First-principles data

We ran vdW-DF-cx on the (110) tetragonal YTaO4 surface (I41md) (12.2 Å thick film) and found that its ionization potential is 6.78 eV.
When tetragonal Mg2ZrTiO6 (P4mm) is calculated with LDA, the calculated widest gap near the Fermi level is 2.710 eV and the calculated gap between filled and empty levels is 2.710 eV.
When orthorhombic Au6InSn3 (Cmc21) is calculated with r2SCAN, the density of states within about 0.4 eV of the Fermi level is 0.354 states/eV per atom.
We ran r2SCAN on monoclinic Al3GaSe3S2 (Cm) (remark: doubtful: the cell and its end members may not have kept one structure) and found that its energy of mixing from Al4Se3S2 and Ga4Se3S2 in the C2/m structure is -23.16 meV/atom.
When PdSe6Br2 (P-1) is calculated with HSE06+D3(BJ), the calculated widest gap near the Fermi level is 1.645 eV and the calculated gap between filled and empty levels is 1.645 eV.
When D03 Mg3Tb is calculated with PBEsol+SOC, the net magnetic moment is 1.43 μB per atom.
We ran TM on the (110) cubic MgScCu2 surface (Fm-3m) (4.5 Å thick film) (remark: doubtful: it includes the strain energy of another functional's geometry) and found that its surface energy is 1.51 J/m².
When an Al-for-Ga substitution in hexagonal Ti6Ga2P (P-62m) (sublattice concentration 1/6) is calculated with r2SCAN, the lattice constant a is 6.968 Å, the lattice constant c is 3.411 Å, the mean distance from the doped site to its 9 nearest neighbours is 2.727 Å and the change in volume per atom is 0.364 %.